DFT results

According to PBEsol, intermetallic Pd3Cu3Sn2 (space group R-3m, rhombohedral) has an electronic DOS in a window of about ±0.2 eV centered on the Fermi energy of 0.343 states/eV per atom. According to WC, ordered TiSi0.5Ge0.5 (space group P2/m, monoclinic) (biaxial ε_∥ = -1.5%, (001) plane) has an electronic DOS in a window of about ±0.2 eV centered on the Fermi energy of 0.561 states/eV per atom. At the LDA level, intermetallic SnAl4 (space group I4/mmm, tetragonal) (remark: doubtful) shows an electronic DOS in a window of about ±0.2 eV centered on the Fermi energy of 0.394 states/eV per atom. According to PBEsol, Pb2ZrNbO6 (lead zirconium niobium oxide) (space group P4/mmm, tetragonal) (ε = +3% along [001], all other strain components zero) has an electronic DOS in a window of about ±0.2 eV centered on the Fermi energy of 0.338 states/eV per atom, a strain energy E_s of 11.08 meV/atom and a σ (uniaxial, tension positive) of 8.431 GPa. According to TPSS, CrN (chromium nitride) (space group P-6m2, hexagonal) has an electronic DOS in a window of about ±0.2 eV centered on the Fermi energy of 0.715 states/eV per atom and a ⟨v_F⟩ of 3.303 10⁵ m/s. According to PBEsol, FeCoNi2B2 (iron cobalt nickel boride) (space group Fmm2, orthorhombic) (ε_[010] = +2.4%, uniaxial) has an electronic DOS in a window of about ±0.2 eV centered on the Fermi energy of 0.912 states/eV per atom, a spin polarization P close to the Fermi level of -34.65 %, a largest on-site spin moment of 1.927 μB, a strain energy E_s of 3.545 meV/atom and a σ (uniaxial, tension positive) of 5.721 GPa. According to PBEsol, intermetallic SrPdGa3 (space group Cmcm, orthorhombic) (ε_[100] = +3%, uniaxial) has an electronic DOS in a window of about ±0.2 eV centered on the Fermi energy of 0.301 states/eV per atom, a strain energy E_s of 4.609 meV/atom and a σ (uniaxial, tension positive) of 2.286 GPa. According to r2SCAN, C2SiW (space group P3m1, trigonal) has an electronic DOS in a window of about ±0.2 eV centered on the Fermi energy of 0.348 states/eV per atom. At the r2SCAN level, ZrWMo2N4 (zirconium tungsten molybdenum nitride) (space group P2/m, monoclinic) shows an electronic DOS in a window of about ±0.2 eV centered on the Fermi energy of 0.449 states/eV per atom. At the RPBE level, CGe2Si (space group Pmm2, orthorhombic) (ε = +2% along [010], all other strain components zero) shows an electronic DOS in a window of about ±0.2 eV centered on the Fermi energy of 0.221 states/eV per atom and a ⟨v_F⟩ of 8.854 10⁵ m/s. In the lab, CoFe (Pm-3m) shows an ordered moment of 2.9 μB (for Fe, ordered alloy, neutron diffraction and magnetometer). At the SCAN level, B2 CoFe (space group Pm-3m) shows an electronic DOS in a window of about ±0.2 eV centered on the Fermi energy of 0.343 states/eV per atom, a ⟨v_F⟩ of 6.657 10⁵ m/s, a spin polarization P close to the Fermi level of -21.91 % and a largest on-site spin moment of 3.045 μB. According to r2SCAN, ordered CrSe0.5Te0.5 (space group P4mm, tetragonal) has an electronic DOS in a window of about ±0.2 eV centered on the Fermi energy of 0.465 states/eV per atom, a ⟨v_F⟩ of 3.093 10⁵ m/s, a spin polarization P close to the Fermi level of 62.04 % and a largest on-site spin moment of 0.392 μB. At the LDA level, ordered In0.5Ga0.5O (space group P4mm, tetragonal) shows an electronic DOS in a window of about ±0.2 eV centered on the Fermi energy of 0.441 states/eV per atom and a ⟨v_F⟩ of 3.176 10⁵ m/s. At the PBEsol level, HgTiPt2 (space group Fm-3m) shows an electronic DOS in a window of about ±0.2 eV centered on the Fermi energy of 0.684 states/eV per atom, a ⟨v_F⟩ of 4.610 10⁵ m/s, a C11 of 173.9 GPa, a C12 of 209.8 GPa and a C44 of 52.70 GPa. According to PBEsol, CaGe2MgSi2 (space group R3m, rhombohedral) (ε_[1-100] = -4.5%, uniaxial) has an electronic DOS in a window of about ±0.2 eV centered on the Fermi energy of 0.224 states/eV per atom, a strain energy E_s of 13.45 meV/atom and a σ (uniaxial, tension positive) of -4.416 GPa. At the WC level, ordered W0.5Mo0.5 (space group Cmmm, orthorhombic) (under 6 GPa pressure) shows an electronic DOS in a window of about ±0.2 eV centered on the Fermi energy of 0.538 states/eV per atom and a ⟨v_F⟩ of 8.053 10⁵ m/s. At the PBE level, ordered PtGe0.5Si0.5 (space group Pmc21, orthorhombic) (in the Ni2GeSi lattice) shows an electronic DOS in a window of about ±0.2 eV centered on the Fermi energy of 0.209 states/eV per atom. According to PBEsol, W2N (tungsten nitride) (space group P-31m, trigonal) (remark: doubtful) has an electronic DOS in a window of about ±0.2 eV centered on the Fermi energy of 0.517 states/eV per atom. At the LAK level, Co3NiCu3Hg (space group P-6m2) (on the lattice of Co3NiCu3Zn) shows an electronic DOS in a window of about ±0.2 eV centered on the Fermi energy of 0.624 states/eV per atom, a spin polarization P close to the Fermi level of -49.71 % and a largest on-site spin moment of 1.875 μB. According to r2SCAN+SOC, Pt2TaSi (platinum tantalum silicide) (space group Pmc21, orthorhombic) has an electronic DOS in a window of about ±0.2 eV centered on the Fermi energy of 0.431 states/eV per atom. At the PBEsol level, a sheet of VS2 (vanadium sulfide) (uniaxially strained in-plane by -1.5%, normal to a shortest lattice vector) (remark: doubtful) shows an electronic DOS in a window of about ±0.2 eV centered on the Fermi energy of 0.492 states/eV per atom. At the PBEsol level, MgAl2CGe (space group P3m1) shows an electronic DOS in a window of about ±0.2 eV centered on the Fermi energy of 0.207 states/eV per atom. According to PBEsol, AuPb4 (space group Ccce) has an electronic DOS in a window of about ±0.2 eV centered on the Fermi energy of 0.504 states/eV per atom. At the PBEsol level, AsGeNb2 (space group P63/mmc, hexagonal) shows an electronic DOS in a window of about ±0.2 eV centered on the Fermi energy of 0.554 states/eV per atom. According to TPSS, TiPt2PdSi4 (titanium platinum palladium silicide) (space group Pm, monoclinic) (biaxial ε_∥ = -4.5%, (001) plane) has an electronic DOS in a window of about ±0.2 eV centered on the Fermi energy of 0.563 states/eV per atom. At the PBEsol level, HfNb2N3 (hafnium niobium nitride) (space group I4/mmm, tetragonal) (under biaxial strain of +1.5% in the (110) plane, other dimensions fixed) shows an electronic DOS in a window of about ±0.2 eV centered on the Fermi energy of 0.423 states/eV per atom, a strain energy E_s of 10.27 meV/atom and an avg. in-plane stress (+ = tension) of 9.906 GPa. At the LDA level, ordered MnSb0.5As0.5 (space group P-6m2, hexagonal) shows an electronic DOS in a window of about ±0.2 eV centered on the Fermi energy of 0.550 states/eV per atom, a ⟨v_F⟩ of 3.580 10⁵ m/s, a spin polarization P close to the Fermi level of -12.35 % and a largest on-site spin moment of 3.069 μB. According to RPBE, Ti2RuFe (space group P4/mmm) (remark: doubtful) has an electronic DOS in a window of about ±0.2 eV centered on the Fermi energy of 0.322 states/eV per atom. According to LDA, RuRhBr6 (ruthenium rhodium bromide) (space group P-31m, trigonal) (remark: doubtful: the smearing may have much effect on the result) has an electronic DOS in a window of about ±0.2 eV centered on the Fermi energy of 0.800 states/eV per atom, a spin polarization P close to the Fermi level of -12.68 % and a largest on-site spin moment of 0.166 μB. According to WC, Ni2AuInSb (nickel gold indium antimonide) (space group P3m1, trigonal) has an electronic DOS in a window of about ±0.2 eV centered on the Fermi energy of 0.410 states/eV per atom. According to PBE, tistarite (O3Ti2) (remark: doubtful) has an electronic DOS in a window of about ±0.2 eV centered on the Fermi energy of 0.400 states/eV per atom. At the LDA level, SnSe (tin selenide) (space group P63/mmc, hexagonal) shows an electronic DOS in a window of about ±0.2 eV centered on the Fermi energy of 0.184 states/eV per atom and a ⟨v_F⟩ of 6.229 10⁵ m/s.